Computed values

crystal  symmetry  system  theory  remark  formation enthalpy [eV]
B2NP  R3m  neutral B-on-P antisite, 28-atom cell, from the pure elements  r2SCAN meta-GGA  -  0.98
PtNiSi2  P4mm  neutral Si vacancy (next to 4 Ni, 2 Pt and 4 Si), 32-atom cell, from the pure elements  MACE-MPA-0 (machine-learned potential)  -  1.19
InAlS₃  P6₃/mmc  V_Al[0], 30 atoms per supercell, pure elements as reference  GGA-PBE  doubtful: it includes the strain energy of another functional's geometry  4.16
ZrSi2  Cmcm  neutral B interstitial, 30-atom cell, Si-rich  r2SCAN meta-GGA  -  2.61
GaAl3PAs3  R3m  neutral Al-on-P antisite, 32-atom cell, from the pure elements  GGA-PBE  doubtful  2.85
2H-carborundum  P6₃mc  C_Si[0], 36-site supercell, μ_C at the C-rich limit  GGA-PBEsol  -  3.05
InAlO₃  P6₃/mmc  Inᵢ[0], 30 atoms per supercell, pure elements as reference  GGA-PBEsol  -  6.66
YSc2InN4  R-3m  neutral In-on-Sc antisite, 32-atom cell, from the pure elements  r2SCAN meta-GGA  -  4.51
HfZr₃TiN₅  R3m  V_N[0] (site 2 of 5), 40 atoms per supercell, pure elements as reference  DFT-LDA  doubtful  3.54
Sc₂Ga₂SiO₈  C2/m  V_O[0] (next to 3 Ga and 1 Sc), 39 atoms per supercell, pure elements as reference  GGA-PBE  doubtful: it includes the strain energy of another functional's geometry  4.47
tungsten(VI) sulfide  P4/ncc  V_W[0], 32-site supercell, μ_W at the W-rich limit  WC  doubtful: it includes the strain energy of another functional's geometry  3.17
ZnCdC₂O₆  R3̄  Zn_Cd[0], 40 atoms per supercell, pure elements as reference  DFT-LDA  -  -0.31
WMoN₂  P3m1  Mo_W[0], 36 atoms per supercell, pure elements as reference  r2SCAN meta-GGA  -  -0.19
GeSi₂  Imm2  Hᵢ[0], 30-site supercell, μ_Si at the Si-rich limit  GGA-PBEsol  -  1.41
Bi₃Se₄  R3̄m  V_Se[0] (6-fold site), 28-site supercell, μ_Bi at the Bi-rich limit  PET-OMAD-S (machine-learned potential)  doubtful: it includes the strain energy of another functional's geometry  0.01
Ti4InAlC2  P-6m2  neutral In interstitial, 32-atom cell, from the pure elements  GGA-PBEsol  doubtful: it includes the strain energy of another functional's geometry  1.56
W₃MoSe₄Te₄  Pm  Mo_W[0] (next to 2 Se, 4 Te and 2 W), 24 atoms per supercell, pure elements as reference  DFT-LDA  doubtful: it includes the strain energy of another functional's geometry  -0.45
GeBiSbTe₄  R3m  Te_Sb[0], 28 atoms per supercell, pure elements as reference  rev-vdW-DF2  -  0.89
niobium oxydiiodide  P1  V_Nb[0], 32 atoms per supercell, pure elements as reference  rSCAN  doubtful: it includes the strain energy of another functional's geometry  5.91
alpha-cristobalite SiO2  P41212  neutral Si vacancy, 24-atom cell, O-rich  DFT-LDA  -  7.07
InGa₂As₃  P3m1  In_Ga[0] (site 2 of 2), 24 atoms per supercell, pure elements as reference  PBE+D3  doubtful: it includes the strain energy of another functional's geometry  0.20
Ge5SiN8  I-4  neutral Si-on-Ge antisite (site 1 of 2), 28-atom cell, from the pure elements  DFT-LDA  -  -2.39
ferroelectric orthorhombic zirconium oxide  -  V_O[0] (3-fold site), 24-site supercell, μ_O at the O-rich limit  GGA-PBEsol  -  6.18
ZrTi₃Si₈  Amm2  V_Si[0] (next to 2 Si, 4 Ti and 2 Zr), 36 atoms per supercell, pure elements as reference  r2SCAN meta-GGA  -  0.91